crystal & space group & functional & result \\
\hline
tetragonal In$_4$B$_2$Sb$_3$As$_3$ & P-4m2, No. 115 & r2SCAN & density of states within about 0.4 eV of the Fermi energy 0.135 states/eV per atom; shear modulus (VRH average) 27.12 GPa; Hill Young's modulus E$_H$ 70.89 GPa; single-crystal elastic constant C11 92.55 GPa; single-crystal elastic constant C12 42.75 GPa; single-crystal elastic constant C13 45.49 GPa \\
tetragonal TaCoSi & P-42m, No. 111 & LDA & density of states within about 0.4 eV of the Fermi energy 0.434 states/eV per atom \\